First-principles data

Al$_3$CuY$_2$ in Cm / r2SCAN / mean Bader charge (Y) 1.53 e / mean Bader charge (Cu) -1.64 e / mean Bader charge (Al) -0.47 e
NiLi$_2$Si$_3$ in P6$_3$/mmc / r2SCAN / permittivity at 633 nm (ε1) 2.6 / permittivity at 633 nm (ε2) 34
Cs$_3$HSe$_2$O$_8$ in P2$_1$/m / r2SCAN / electrons per atom (filled shells, Cs 5p) 6.0 / band centre from the valence band top (filled shells, Cs 5p) -5.71 eV / electrons per atom (filled shells, H 1s) 0.4 / band centre from the valence band top (filled shells, H 1s) -7.00 eV / electrons per atom (filled shells, Se 4p) 1.4 / band centre from the valence band top (filled shells, Se 4p) -4.90 eV
CrMnAl2 in P4mm / r2SCAN / colour CIELAB (L*) 77 / colour CIELAB (a*) 1 / colour CIELAB (b*) 1 / colour CIELAB (C*) 2